harmonic transition-state theory on RPBE//rev-vdW-DF2 predicts that the decomposition of surface-bound BBB to surface-bound B2 and boron adatom on Ru(0001) has a log10 of the forward rate constant in s⁻¹ (200 °C) of 4.5, a log10 of the forward rate constant in s⁻¹ (300 °C) of 6.0, a log10 of the forward rate constant in s⁻¹ (400 °C) of 7.1 and a log10 of the backward rate constant in s⁻¹ (300 °C, per site at unit coverages) of 9.4.

harmonic transition-state theory on rev-vdW-DF2 gives the reaction Rh(hfac)* + H* → Rh* + Hhfac* on Rh(111) (Hhfac: hexafluoroacetylacetone (enol), hfac: hexafluoroacetylacetonate) (remark: this method missed its lab check on barriers; the saddle is only one stage's, and another may be higher; DFT didn't follow the whole path) a log10 of the forward rate constant in s⁻¹ (200 °C, per site at unit coverages) of 3.1, a log10 of the forward rate constant in s⁻¹ (300 °C, per site at unit coverages) of 4.8, a log10 of the forward rate constant in s⁻¹ (400 °C, per site at unit coverages) of 6.0 and a log10 of the backward rate constant in s⁻¹ (300 °C, per site at unit coverages) of 8.0.

harmonic transition-state theory on RPBE//rev-vdW-DF2 gives the step acac + O → CH$_3$C(O)CHC(CH$_2$)O + OH with all species adsorbed on molybdenum (111) (acac: acetylacetonate) a log10 of the forward rate constant in s⁻¹ (200 °C, per site at unit coverages) of 4.9, a log10 of the forward rate constant in s⁻¹ (300 °C, per site at unit coverages) of 6.2, a log10 of the forward rate constant in s⁻¹ (400 °C, per site at unit coverages) of 7.1 and a log10 of the backward rate constant in s⁻¹ (300 °C, per site at unit coverages) of 7.1.

harmonic transition-state theory on RPBE//rev-vdW-DF2 gives the reaction Ir(CF3C(O)CC(CF3)O)(CO)2* → Ir(CO)2* + CF3C(O)CC(CF3)O* on Ir(111) (remark: the barrier may be far too high, as the path may not begin at the reactant's lowest pose) a log10 of the forward rate constant in s⁻¹ (200 °C) of 9.5, a log10 of the forward rate constant in s⁻¹ (300 °C) of 10.2, a log10 of the forward rate constant in s⁻¹ (400 °C) of 10.7 and a log10 of the backward rate constant in s⁻¹ (300 °C, per site at unit coverages) of 5.5.

harmonic transition-state theory on rev-vdW-DF2 predicts that the reaction cyclo[CCHCHCHCH]* → CHCHCHCHC* on Si-terminated C54-TiSi2(111) (remark: this method missed its lab check on barriers; the surface itself rearranges) has a log10 of the forward rate constant in s⁻¹ (200 °C) of -0.6, a log10 of the forward rate constant in s⁻¹ (300 °C) of 1.9, a log10 of the forward rate constant in s⁻¹ (400 °C) of 3.7 and a log10 of the backward rate constant in s⁻¹ (300 °C) of 0.8.